{"compound": "ScTiN₂", "space_group": "Pmmn, orthorhombic", "method": "PBEsol", "theoretical band gap [eV]": 0.0}
{"compound": "CuPt-ordered Ga₀.₅Al₀.₅As", "space_group": "R3m, rhombohedral", "system": "(11-20) surface, slab thickness = 6.0 Å", "method": "HSE06", "ionization energy [eV]": 5.6}